Computed values

HfSnS2Se2 [No. 10], neutral S_Sn, 24-atom supercell; PBE+D3(BJ); mean outward relaxation of the nearest neighbours around the defect -0.086 angstrom; maximum change in position of a host atom 0.206 angstrom
TaSiC2 [P63mc], neutral Si-on-C antisite (3-fold site), 32-atom cell; DFT-PBE; mean outward relaxation of the nearest neighbours around the defect 0.139 angstrom; maximum change in position of a host atom 0.798 angstrom
CuGaAl4O8 [No. 216], neutral V_O (next to 3 Al and 1 Cu), 28-atom supercell; DFT (LDA); mean outward relaxation of the nearest neighbours around the defect -0.208 angstrom; maximum change in position of a host atom 0.712 angstrom
K2TaNbO6 [No. 225], neutral V_Ta, 40-atom supercell; DFT-r2SCAN; mean outward relaxation of the nearest neighbours around the defect 0.124 angstrom; maximum change in position of a host atom 0.124 angstrom